Computed values

Task: estimate the DFT (PBEsol) result for CaBiO2I (space group Cmcm).
Answer: Debye characteristic temperature from elastic data 221.6 K

Task: estimate the DFT (PBEsol) result for LiAg5I6 (space group P31m).
Answer: m_e* 0.19 m_0

Q: What does HSE06+D3(BJ) give for a neutral native Ga interstitial in In7GaSe8 (space group P3m1) (48-atom simulation cell, with respect to the elemental phases) (remark: doubtful: it includes the strain energy of another functional's geometry)?
A: The energy of formation is 1.51 eV.

Task: estimate the r²SCAN+D3(BJ) result for a sheet of InGa5Te4S2 (space group Cm) (2 layers).
Answer: m_e* 0.32 m_0

Q: What does HSE06 hybrid DFT give for the (010) surface plane of Ga2PSb (space group Cm) (t_film = 8.2 Å)?
A: The calculated direct gap E_g,dir is 1.946 eV.

Task: estimate the r2SCAN meta-GGA result for a neutral Sc vacancy in perovskite scandium chromite (40-atom simulation cell, with respect to the elemental phases) (remark: not the ground state; doubtful).
Answer: energy of formation 9.32 eV

Task: estimate the DFT (PBEsol) result for the (100) surface plane of KH2MnPO5 (space group Pmn2_1) (t_film = 5.7 Å) (remark: not the ground state).
Answer: maximum spin magnetic moment on a single atom 3.894 Bohr magnetons

Q: What does HSEsol give for a Na atom occupying a Zr lattice site in ZrPd3Ge2 (space group Pmc2_1) (site fraction 1/4)?
A: The density of electronic states g(E) within roughly 0.4 eV on either side of the Fermi level is 0.344 states/eV per atom.

Q: What does LC-ωPBE give for a neutral Ge-on-Sn antisite defect (next to 3 Ge and 1 Sn) in SnSiGe2 (space group Pm) (32-site supercell)?
A: The calculated widest band gap in the vicinity of the Fermi level is 4.108 eV and the calculated occupied-unoccupied gap is 4.108 eV.

Task: estimate the vdW-DF3-opt2 result for the (110) surface of LiNbIrAl (space group F-43m) (8.6 Å film).
Answer: E_vac − E_F 3.80 eV

Task: estimate the WC result for HfZnAl2 (space group P4/mmm).
Answer: density of electronic states g(E) within roughly 0.4 eV on either side of the Fermi level 0.259 states/eV per atom

Task: estimate the PBEsol+DMFT result for Mn5FeGeGa (space group Amm2).
Answer: maximum long-time d-shell magnetic moment in the paramagnetic phase 1.679 Bohr magnetons and maximum instantaneous local moment of a d shell 2.503 Bohr magnetons